{"formula": "SrYAl4", "sg": "I-4m2", "xc": "SevenNet-0 (machine-learned potential)", "polycrystalline shear modulus in the Voigt-Reuss-Hill approximation [GPa]": 17.55, "VRH Young's modulus [GPa]": 47.20, "C11 [GPa]": 61.62, "C12 [GPa]": 41.19, "C13 [GPa]": 41.31, "C33 [GPa]": 92.34}